* bare W(110) vs. amorphous Si3N4, NH2 and NH densities 4.3 and 4.3 nm⁻², initial uptake of HfCl4 after the inhibitor butyl(dimethylamino)dimethylsilane (100 Pa; a layer with a one-molecule gap in each cell wherever it stays), precursor supplied at 10 Pa: transition-state theory on r²SCAN+rVV10 (no better than guessing on published processes) (remark: this method missed its lab check on sticking probabilities; first steps on ideal surfaces, not a film's selectivity; one patch of a glass that a learned potential made; the slab has a lower form; this approach missed its lab check on selectivity; uptake on Si3N4 may be too high; uptake on W(110) is rough) log10[uptake rate on W(110) / uptake rate on Si3N4] at 150 °C -0.2, log10[uptake rate on W(110) / uptake rate on Si3N4] at 250 °C -0.7, log10[uptake rate on W(110) / uptake rate on Si3N4] at 350 °C -1.2